DFT results

DFT-PBEsol predicts that V7Cr [I4/mmm] has a formation energy of -0.02 eV atom⁻¹.
PET-OMAD-S (machine-learned potential) gives In2PSb [I-42d] a formation energy of -0.12 eV atom⁻¹.
PET-OMat-S+D3(BJ) (machine-learned potential) predicts that a two-dimensional (2D) nanosheet of Ga4Se3S [Cm] (1 layer) has a formation energy of -0.54 eV atom⁻¹.
r²SCAN+SOC predicts that RuPdGa2 [P4/mmm] has a formation energy of -0.51 eV atom⁻¹.
r²SCAN+SOC predicts that ZrS [P4/nmm] has a formation energy of -1.69 eV atom⁻¹.
DFT-r2SCAN gives La2PtSi2 (lanthanum platinum silicide) [C2/m] (remark: doubtful: it includes the strain energy of another functional's geometry) a formation energy of -1.07 eV atom⁻¹.
DFT-r2SCAN predicts that Pb3Sn2S5 [C2/m] has a formation energy of -0.56 eV atom⁻¹.
AM05 gives intermetallic Sr5CaZn6 [Cmmm] a formation energy of -0.02 eV atom⁻¹.